DFT results

PET-OMat-S (machine-learned potential) run on trigonal CoMg₂Li₉O₃ [P-3m1, no. 164] (remark: doubtful) finished: mixing enthalpy with respect to Pm-3m Li₃MgO and Pm-3m Li₃CoO = 5.343 meV atom⁻¹